Simulation summary

Compound	Space group	Functional	Result
Sc2Pd4Zn3	C2/m	r2SCAN	mean Bader charge (Sc) 1.60 e; mean Bader charge (Pd) -0.86 e; mean Bader charge (Zn) 0.08 e
ZnSr2Ge3	#194	r2SCAN	mean Bader charge (Sr) 1.38 e; mean Bader charge (Zn) -0.13 e; mean Bader charge (Ge) -0.87 e
RhCr5	#123	r2SCAN	mean Bader charge (Cr) 0.20 e; mean Bader charge (Rh) -1.01 e
ZnSc2P	#38	r2SCAN	mean Bader charge (Sc) 1.49 e; mean Bader charge (Zn) -1.16 e; mean Bader charge (P) -1.82 e
InCuCa	#62	r2SCAN	mean Bader charge (Ca) 1.35 e; mean Bader charge (Cu) -0.84 e; mean Bader charge (In) -0.52 e
Pd8BaAs4	#87	r2SCAN	mean Bader charge (Ba) 1.40 e; mean Bader charge (Pd) -0.15 e; mean Bader charge (As) -0.05 e
Mn3RhP2	Pmc21	r2SCAN	mean Bader charge (Mn) 0.82 e; mean Bader charge (Rh) -0.47 e; mean Bader charge (P) -0.99 e
In4Mg4Sr5	#87	r2SCAN	mean Bader charge (Sr) 1.19 e; mean Bader charge (Mg) 1.06 e; mean Bader charge (In) -2.52 e